Crystal, Space group, Case, Functional, Work function [eV], experimental value
Au4HfY(110), P4/mmm, "top layer Au4HfY, then Au4HfY", DFT (r2SCAN), 4.12, -
InAuNd(10-10), P-62m, "top layer a half layer of InAuNd, then In", DFT (r2SCAN), 3.83, -
ordered NiGe0.25Si0.75(100), P2_1/m, "top layer 2 Si, then 4 Ni", DFT (r2SCAN), 4.94, -
RuRhBaO6(10-10), P312, "top layer BaO2, then Ru", DFT (r2SCAN), 3.50, -
FeNi3, P63/mmc, "(0001) surface, ending in FeNi3 over FeNi3", DFT (r2SCAN), 5.08, -
GaBaN(001), C2/m, "top layer Ba, then 2 Ga", DFT (r2SCAN), 3.04, -
Ge7Si25(110), P1, "top layer GeSi7, then 8 Si", DFT (r2SCAN), 5.08, -
Sn2CuAs3(001), Cc, "top layer As, then 2 As", r2SCAN+rVV10, 5.56, -
UNiAl, P-62m, "(10-10) surface, ending in Al over Ni", DFT (r2SCAN), 4.04, -
Pt2DyGe2(001), P4/nmm, "top layer Dy, then Ge", DFT (r2SCAN), 2.52, -
TaNiB, Cmcm, "(100) surface, ending in TaNiB over TaNiB", DFT (r2SCAN), 4.59, -
In2ZnRh4Y(100), P4/mmm, "top layer Rh2ZnIn, then YRh2In", DFT (r2SCAN), 4.49, -
Co5Ga, C2/m, "(110) surface, ending in Ga over Co", DFT (r2SCAN), 4.47, -
ScNi2Ga, Fm-3m, "(111) surface, ending in Ni over Ga", DFT (r2SCAN), 4.44, -
Au4Ca3(10-11), R-3, "top layer a half layer of Au, then Ca, Au and Au", DFT (r2SCAN), 3.17, -
HoCo3Cu2, P6/mmm, "(10-11) surface, ending in Cu over Co", DFT (r2SCAN), 4.18, -
InCuPt2(111), P4/mmm, "top layer InCuPt2, then InCuPt2", DFT (r2SCAN), 4.86, -
Al9Ni3La(01-12), R32, "top layer a half layer of Al, then Al", DFT (r2SCAN), 4.41, -
TmPtP, P-6m2, "(10-11) surface, ending in Pt over Tm", DFT (r2SCAN), 3.90, -
AgMnLa2As2O2(102), P-4m2, "top layer AgO, then As", DFT (r2SCAN), 3.78, -
La2Ni5B4, C2/m, "(110) surface, ending in B over Ni", DFT (r2SCAN), 3.23, -
MnZr6Te2(11-20), P-62m, "top layer 2 Zr, then MnTe2", DFT (r2SCAN), 3.11, -
AuAg2Y3(100), P4/mmm, "top layer a half layer of Y, then Ag2Au", DFT (r2SCAN), 3.16, -
NiEuSi2(010), Cmcm, "top layer Ni, then 2 Si", DFT (r2SCAN), 4.67, -
tetragonal V2O5P(001), -, "top layer a half layer of V, then 2 O", DFT (r2SCAN), 3.73, -
Ru2SrSiP(103), I4mm, "top layer Ru, then Si", DFT (r2SCAN), 3.72, -
AlB2-type scandium diboride(10-11), -, "top layer B, then Sc", DFT (r2SCAN), 3.74, ScB2 (P6/mmm): work function 2.9 eV (298 K)
Al16Rh7Sc6(111), Fm-3m, "top layer 3 Sc, then 3 Al", DFT (r2SCAN), 3.47, -
Mo2WV(110), Fm-3m, "top layer Mo2WV, then Mo2WV", DFT (r2SCAN), 4.65, -
ZnAg4Sc5(001), P4/mmm, "top layer Sc, then Ag, Sc and Zn", DFT (r2SCAN), 3.43, -
AuNdSb(10-10), P6_3/mmc, "top layer 0.5 Nd (out of 2 Nd), then Au (out of AuSb), Sb (out of AuSb), 1.5 Nd (out of 2 Nd) and AuSb", DFT (r2SCAN), 2.86, -
TaSc2Ba3O9(01-11), P-3m1, "top layer Sc2TaO6, then Ba3O3", DFT (r2SCAN), 5.88, -